- HgGeS [P21/m], temperature: 600, bands: hse06, doping: 20: Boltzmann transport with scattering in proportion to the density of states (r²SCAN's bands fitted to HSE06's, with spin-orbit coupling) Seebeck coefficient α with DOS-proportional scattering at an n-type carrier density of 10²⁰ cm⁻³ and 600 K -60 μV/K, p-type Seebeck coefficient S (10²⁰ cm⁻³, 600 K, DOS-proportional scattering) 83 μV/K
- trigonal PtSeS [No. 156], temperature: 600, bands: hse06, doping: 20: Boltzmann transport with scattering in proportion to the density of states (r²SCAN's bands fitted to HSE06's, with spin-orbit coupling) Seebeck coefficient α with DOS-proportional scattering at an n-type carrier density of 10²⁰ cm⁻³ and 600 K -168 μV/K, p-type Seebeck coefficient S (10²⁰ cm⁻³, 600 K, DOS-proportional scattering) 131 μV/K